DFT results

Formula	Symmetry	Theory	Result	measured
SrIrAs	P2_13	r2SCAN meta-GGA	density 8.42 g/cm³; energy above competing phases -28 meV/atom; cohesive energy 4.83 eV/atom; states at Fermi level 0.21 per eV per atom	-
Ba2ZrS4	I4/mmm	r²SCAN, of the electrons alone, at long wavelengths	birefringence 0.136; refractive index 2.536	-
Cs2AgGeBr4Cl2	I4/mmm	r2SCAN meta-GGA	energy of formation -1.29 eV/atom	-
KNaNb2O6	R3	DD-r²SCANH with spin-orbit coupling	calculated band gap 4.42 eV	-
AlPO4 (aluminum phosphate)	C222_1	r²SCAN+D4	density 2.43 g/cm³; energy above competing phases 15 meV/atom	density = 2.28 g/cm³ (orthorhombic (pseudotetragonal), calculated from X-ray cell)
MgWO4 (magnesium tungstate)	P2_12_12	r²SCAN+rVV10	density 6.95 g/cm³; cohesive energy 6.19 eV/atom	MgWO4 (P2/c): density = 6.89 g/cm³
Ba3In2WO9	P-3m1	HSE06 hybrid DFT	calculated band gap 3.87 eV	-
InSiTe3	R-3	r2SCAN meta-GGA	electronic permittivity 10.86	-